When TiMo₂Si₂C₅ (space group R3m, no. 160) (+2% biaxial strain in the (0001) plane, other dimensions held) is calculated with PET-OMAD-S (machine-learned potential), the lowest Γ-point phonon frequency excluding acoustic modes (imaginary reported as negative) is 49.14 cm-1.

We ran DFT (LDA) on LiScCu4 (space group F-43m) (remark: doubtful: it includes the strain energy of another functional's geometry) and found that its formation enthalpy is -0.2 eV per atom.

When Hg₃SSe₂ (space group Cmc2₁, no. 36) is calculated with DFT-PBEsol, the lowest Γ-point phonon frequency excluding acoustic modes (imaginary reported as negative) is 21.26 cm-1.

We ran DFT-r2SCAN on Pd₂Ag₂Al (space group I4/mmm, no. 139) (+3% shear strain between [100] and [001]) (remark: without LO-TO splitting) and found that its highest Γ-point phonon frequency is 334 cm-1.

When LiVOsGe (space group F4̄3m, no. 216) is calculated with PET-MAD-S 1.6 (machine-learned potential), the longitudinal sound velocity v_l (polycrystalline) is 5.173 km/s, the polycrystalline transverse sound velocity is 2.653 km/s and the Debye characteristic temperature from elastic data is 374.9 K.

When HfCuSi₂ (space group P4/nmm, no. 129) (-1.2% biaxial strain in the (001) plane) is calculated with DFT-PBEsol (remark: without LO-TO splitting), the highest Γ-point phonon frequency is 371 cm-1.

We ran DFT-PBEsol on Rb4OCl2 (space group I4/mmm) and found that its elastic stiffness coefficient c33 is 34.48 GPa, its elastic stiffness coefficient c44 is 5.33 GPa, its Poisson's ratio (Voigt–Reuss–Hill average) is 0.293, its longitudinal sound velocity v_l (polycrystalline) is 2.965 km/s, its polycrystalline transverse sound velocity is 1.605 km/s and its Debye characteristic temperature from elastic data is 165.0 K.

We ran TM on delta-AuSn (space group P6₃/mmc, no. 194) (+1% uniaxial strain along [1-100]) and found that its electronic density of states near the Fermi level (within about 0.2 eV) is 0.336 states/eV per atom, its mean Fermi speed is 11.32 10⁵ m/s, its strain energy E_s is -0.782 meV atom⁻¹ and its axial stress under uniaxial loading (tensile positive) is 0.110 GPa.

When SnPb₂O₄ (space group P1, no. 1) (+1.5% biaxial strain in the (001) plane) is calculated with r2SCAN+rVV10, the mean atomic volume is 18 Å^3/atom.

We ran r2SCAN+rVV10 on GeS (space group R-3m) and found that its lowest Γ-point phonon frequency excluding acoustic modes (imaginary reported as negative) is 86.74 cm-1.

We ran SevenNet-0 (machine-learned potential) on Mg₄IrMn (space group I422, no. 97) and found that its mean atomic volume is 19 Å^3/atom.

We ran DFT-PBEsol on LaLuCu2O2Se2 (space group P4mm) (-2% biaxial strain in the (100) plane) and found that its strain energy E_s is 7.221 meV atom⁻¹ and its mean in-plane stress σ_∥ (positive = tensile) is -3.631 GPa.